Calculated properties

We ran r2SCAN+rVV10 on Me3Al on the unpassivated In0.5Ga0.5As(110) surface (coverage 0.69 × 10¹⁴ cm⁻², molecular state) (remark: the alloy is an ordered stand-in) and found that its shortest bond from adsorbate Al to surface As is 2.52 angstrom, its shortest bond from adsorbate C to surface Ga is 2.07 angstrom and its largest change in Al–C bond distance upon adsorption is 0.318 angstrom.
When HfF3⁻ formation by electron attachment to gas-phase HfF3Cl with loss of a neutral chlorine atom is calculated with CCSD(T)//ωB97X-D3(BJ) (remark: not checked against measurements), the Eth (thermochemical, 0 K) is 3.96 eV.
We ran ωB97M-V//ωB97X-D3(BJ) on gaseous Ru(allyl)Br(CO) (name: (allyl)bromo(carbonyl)ruthenium) and found that its energy change on structural relaxation of the cation after vertical ionization is -0.34 eV and its anion energy change on optimisation from the neutral molecule's geometry is -0.98 eV.
We ran HSE06 ΔSCF on r2SCAN+rVV10 geometries on an N atom (bonded to 2 H and C, and to Al of the surface; donating an H bond to N) of intact adsorbed aniline on bare AlN(10-10) (coverage 1.08 per nm²) (remark: not checked against measurements) and found that its shift in nitrogen 1s binding energy from that of nitrogen bonded to 2 H and C in gaseous aniline is 0.55 eV.
When a single gas-phase pair of neutral Cs and W atoms (lowest unrestricted SCF solution located) is calculated with scalar-relativistic r2SCAN, the total spin squared ⟨S²⟩ at an interatomic distance of 1.5 Å is 3.76, the total spin squared ⟨S²⟩ at an interatomic distance of 1.6 Å is 3.77, the total spin squared ⟨S²⟩ at an interatomic distance of 1.8 Å is 3.78, the total spin squared ⟨S²⟩ at an interatomic distance of 2 Å is 8.78, the total spin squared ⟨S²⟩ at an interatomic distance of 2.2 Å is 8.80 and the total spin squared ⟨S²⟩ at an interatomic distance of 2.4 Å is 8.81.
We ran PBE0-D3(BJ) on the gas-phase reaction Cu(P(CH3)3)Cp → Cu(P(CH3)3) + Cp (remark: not checked against measurements) and found that its enthalpy of reaction at 298 K is 348.0 kJ mol⁻¹ and its reaction entropy ΔS at T = 298 K and p = 1 bar is 211 J/(mol K).
We ran r2SCAN-D4/SMD//B3LYP-D4 with no outer waters on the aqueous conversion of [Cu(NCS)(H2O)3] (distorted tetrahedral, singlet, ligand bound by 1 N) to [Cu(NCS)(H2O)] (linear, singlet, ligand bound by 1 N) (balanced by liquid water; ligand, in any protonation state: thiocyanate) (remark: not checked against measurements) and found that its standard-state Gibbs free energy change (25 °C) is -5.0 kJ mol⁻¹.
We ran r2SCAN ΔSCF on an In atom (with a share of the trapped electrons; neighbours O at 2.14, 2.22, 2.24, 2.41 and 2.47 Å; nearest metal Zn at 2.61 Å; 2.01 Å from the defect) at an O vacancy holding one H (charge -1; as H on metal; the missing O was bonded to 3 In and 1 Zn; nearest metals Zn at 1.7 Å, In at 2.0 Å, In at 2.3 Å, In at 2.3 Å and Zn at 3.0 Å) in InGaZnO4 in the amorphous phase (remark: not checked against measurements; a learned potential made the glass; it may ionize in a larger cell; metals trap two of the electrons, and in HSE06 such forms are almost never as stable as charge +1; without the cell's charged background, about 0.2 eV higher per unit of positive charge) and found that its In 3d core-level binding energy shift relative to the In average in the defect-free film is -0.76 eV.